DFT results

| Formula | Symmetry | Theory | Result |
|---|---|---|---|
| Bi1 Li1 | Pnma, orthorhombic | r2SCAN+rVV10 | E_f -0.4 eV per atom |
| Br1 Lu1 S1 | Pmmn, orthorhombic | hybrid DFT (HSE06) | calculated Eg (direct) 3.90 eV |
| Bi1 Br2 I1 | C2/m, monoclinic | r2SCAN+D3 | average electron effective mass 0.50 mₑ |
| moncheite (PtTe2) | - | DFT (r2SCAN) | signed spin polarisation of the current (majority +, minority −) 0.0 %; smallest principal value of the plasma frequency tensor 4.13 eV; free-carrier plasma frequency along the direction where it is highest 4.57 eV; electron mean free path–resistivity product λρ_0 18.3 10⁻¹⁶ Ω m²; ρ0λ along the optimal transport axis 18.1 10⁻¹⁶ Ω m²; worst-axis ρλ product 18.9 10⁻¹⁶ Ω m² |
| B1 Ir2 Lu2 | Immm, orthorhombic | DFT (PBEsol) | ρ 14.65 g/cc; total DOS at the Fermi energy 0.45 per eV per atom |
| LiRh2Ge | Fm-3m | DFT (PBEsol) | bulk resistivity at room temperature 3 μΩ·cm |
| B2 O6 Sn1 Zr1 | R-3, rhombohedral | DFT (r2SCAN) | larger of the average electron and hole effective masses 1.70 mₑ; electron–hole mass asymmetry (larger mean mass divided by smaller) 1.16 |
| half-Heusler HfRhSb | - | DFT (r2SCAN) | E_f -1.1 eV per atom |